Crystal, Space group, System, Theory, Remark, Result
Si2N2O, Cmc21, "Au migration by the interstitial mechanism, path: the lowest for long-range travel along one line, charge -1", DFT-HSE06, a rival form or path lies close; not checked against measurements, "migration volume ΔVm = ∂Em/∂P 2.1 Å3; ∂Em/∂ε_biax in the (001) plane, tensile strain positive -60 meV/%; change in migration barrier per unit tensile strain, uniaxial stress along [100] -25 meV/%"
rutile GeO2, P42/mnm, "S migration by the vacancy mechanism, path: the lowest for long-range travel within one plane, on O's site, paired with a vacancy of O, charge +2", DFT-r2SCAN, a rival form or path lies close; not checked against measurements, "migration volume ΔVm = ∂Em/∂P 2.8 Å3; ∂Em/∂ε_biax in the (001) plane, tensile strain positive -42 meV/%; lower limit over orientations of the slope of hopping barrier versus tensile strain, uniaxial loading along [100] -36 meV/%; highest change in migration barrier per unit tensile strain over all orientations, uniaxial stress along [100] 14 meV/%"
rhombohedral lanthanum aluminate, -, "ruthenium diffusing interstitially, path: the lowest for long-range travel, charge +1", DFT-r2SCAN, "rough, as the host's stress is far from linear; a rival form or path lies close; an unconfirmed saddle; depends on the cell's size; not checked against measurements", migration volume ΔVm = ∂Em/∂P 4.8 Å3
tungsten (W), -, "diffusion of the Pd_W-Vac_W complex, path: the lowest for long-range travel", RPBE, the same calculation in PBEsol missed its lab check, "migration volume ΔVm = ∂Em/∂P 1.1 Å3; strain derivative of the migration barrier for biaxial strain in the (110) plane (tensile positive), minimum over orientations -98 meV/%; maximum ∂Em/∂ε_biax over orientations, (110) plane, tensile strain positive 49 meV/%; change in migration barrier per unit tensile strain, uniaxial stress along [100] -9 meV/%"
wurtzite beryllium oxide, P6₃mc, "gold diffusing interstitially, path: the lowest for long-range travel within one plane, charge +1", DFT-PBEsol, a rival form or path lies close; not checked against measurements, "migration volume ΔVm = ∂Em/∂P 2.1 Å3; ∂Em/∂ε_biax in the (001) plane, tensile strain positive 70 meV/%; lower limit over orientations of the slope of hopping barrier versus tensile strain, uniaxial loading along [100] -12 meV/%; highest change in migration barrier per unit tensile strain over all orientations, uniaxial stress along [100] 76 meV/%"
hafnon (hafnium silicate), -, "antimony diffusing interstitially, path: the lowest for long-range travel along one line, charge +3", DFT-PBEsol, a rival form or path lies close; not checked against measurements, "migration volume ΔVm = ∂Em/∂P -3.1 Å3; ∂Em/∂ε_biax in the (001) plane, tensile strain positive 35 meV/%; change in migration barrier per unit tensile strain, uniaxial stress along [100] 16 meV/%"
theta-alumina, C2/m, "nickel diffusing interstitially, path: the lowest for long-range travel along one line, charge +2", DFT-r2SCAN, a rival form or path lies close; not checked against measurements, migration volume ΔVm = ∂Em/∂P 1.0 Å3
alpha-cobalt, -, "vacancy-mediated vanadium diffusion on the cobalt sublattice, path: the lowest for long-range travel", RPBE, a rival form or path lies close; this method missed its lab check, "migration volume ΔVm = ∂Em/∂P 2.1 Å3; ∂Em/∂ε_biax in the (001) plane, tensile strain positive -30 meV/%; lower limit over orientations of the slope of hopping barrier versus tensile strain, uniaxial loading along [100] -40 meV/%; highest change in migration barrier per unit tensile strain over all orientations, uniaxial stress along [100] 45 meV/%"